DFT results

1. Cs6TeSO8F2 (F-43m, cubic), -3% biaxial strain parallel to (111): HSE06 (remark: doubtful) hole mass (harmonic mean over directions) 3.425 m_e
2. C13H10N4Te5 (C2, monoclinic), +1.5% biaxial strain parallel to (010): r2SCAN+D4+SOC hole mass (harmonic mean over directions) 1.284 m_e
3. BaSrAg2O8 (P1), on the lattice of BaSrCu2O8: PBEsol (remark: doubtful) hole mass (harmonic mean over directions) 3.053 m_e
4. MgScAlTe4 (I-4): r²SCAN hole mass (harmonic mean over directions) 0.995 m_e, shear modulus (Hill average) 11.22 GPa, Young's modulus (Hill average) 29.29 GPa, elastic constant C11 35.83 GPa, elastic constant C12 23.29 GPa
5. C6H12O6Re2S2 (P-1, triclinic): LDA hole mass (harmonic mean over directions) 2.808 m_e
6. Zn2PtO4 (Cmmm, orthorhombic): PBEsol (remark: doubtful) hole mass (harmonic mean over directions) 1.012 m_e
7. ScHSSe (Cmc21, orthorhombic), +3% biaxial strain parallel to (010): MN15-L hole mass (harmonic mean over directions) 0.735 m_e, median energy of the optical transitions 5.774 eV
8. AlBN2 (Pmma, orthorhombic): rev-vdW-DF2 (remark: doubtful) hole mass (harmonic mean over directions) 1.842 m_e
9. CuAu-ordered InGaP2 (P-4m2), -1.2% biaxial strain in the (001) plane: LDA hole mass (harmonic mean over directions) 0.147 m_e
10. ZnO (P3m1, trigonal): BLYP hole mass (harmonic mean over directions) 0.454 m_e [observed: ZnO (wurtzite, P63mc): hole mass = 0.59 m_e (single value)]
11. Tl2ZnS2 (Ibam, orthorhombic): PBEsol hole mass (harmonic mean over directions) 0.773 m_e
12. Ga2Al4P5As (Cm, monoclinic), +3% (001) biaxial strain, out-of-plane dimension fixed: PBEsol hole mass (harmonic mean over directions) 0.273 m_e, energy relative to the unstrained cell 21.37 meV/atom, mean in-plane stress, positive in tension 5.231 GPa
13. Sr2Ca2AsBiO (I4mm), +1.5% biaxial strain in the (110) plane: PBEsol (remark: doubtful) hole mass (harmonic mean over directions) 0.254 m_e
14. ZnAl2SnN4 (I-42m): PBEsol hole mass (harmonic mean over directions) 0.430 m_e, shear modulus (Hill average) 88.83 GPa, Young's modulus (Hill average) 227.9 GPa, elastic constant C11 239.5 GPa, elastic constant C12 142.0 GPa
15. Na2CdSTe (P3m1, trigonal): LDA hole mass (harmonic mean over directions) 0.308 m_e
16. GaBN2 (P-6m2), at 2 GPa: r2SCAN+D3(BJ) (remark: doubtful) hole mass (harmonic mean over directions) 0.512 m_e
17. PbZn2O3 (Immm, orthorhombic): TASK hole mass (harmonic mean over directions) 0.965 m_e
18. Cd2SnS3 (C2/m, monoclinic), C2/m atomic arrangement: HSE06 hole mass (harmonic mean over directions) 0.340 m_e
19. AlSnSb (P-3m1): r²SCAN hole mass (harmonic mean over directions) 0.185 m_e
20. GeH3Cl (Cmc21, orthorhombic), under 1 GPa pressure: GLLB-SC (remark: doubtful) hole mass (harmonic mean over directions) 1.454 m_e
21. KLiZn3O4 (Cm, monoclinic), +1.5% (001) biaxial strain, out-of-plane dimension fixed: LDA hole mass (harmonic mean over directions) 1.078 m_e
22. chalcopyrite ZnSiP2 (I-42d), -1.6% biaxial strain in the (001) plane: PBEsol hole mass (harmonic mean over directions) 0.296 m_e, energy relative to the unstrained cell 4.553 meV/atom, mean in-plane stress, positive in tension -2.415 GPa [observed: unstrained ZnSiP2 (I-42d): hole mass = 0.4 m_e (300 K, Hall effect)]
23. MgZn4STe4 (I-4m2): PBEsol hole mass (harmonic mean over directions) 0.243 m_e
24. CoBiS3 (C2/m): r2SCAN+rVV10 (remark: doubtful) hole mass (harmonic mean over directions) 1.377 m_e